Simulation summary

Calculations on an O atom (bonded to 1 In, 1 Ga and 2 Zn; 3.72 Å from the defect) at an O vacancy (charge 0; the missing O was bonded to 1 In, 1 Ga and 1 Zn; nearest metals In at 1.7 Å, Zn at 2.0 Å, Ga at 2.1 Å, Zn at 2.8 Å and Ga at 3.1 Å) in InGaZnO4 quenched into the amorphous state at 3 K ps⁻¹ with HSE06 on r2SCAN geometries (remark: such values missed their lab check; a learned potential made the glass; it may ionize in a larger cell) yield an electric quadrupole coupling constant C_Q of the O-17 nucleus of 1.07 MHz.